monoclinic Nb2W5TaC6 (space group Pm, No. 6); PBEsol; mean distance from Ta to its 3 nearest neighbours 2.169 Å; mean distance from W to its 3 nearest neighbours 2.137 Å